Q: What does B3LYP-D4/C-PCM give for the 1st TS of Ga-N scission in GaN wet etching (etchant H₂SO₄, water solvent, cluster model Ga(OH)₂(H₂O)-NHGa(OH)₂(H₂O)) (3 further explicit waters, etchant at 1 mol/L, its parts already together, a path on which the metal first binds the new group; at this point: Ga-O forms)?
A: The distance between the central Ga and the leaving N is 1.953 Å, the magnitude of the imaginary wavenumber is 49 cm-1, the length of the forming Ga–O bond is 2.801 Å and the angle between the incoming and leaving groups at the reaction center is 75 degrees.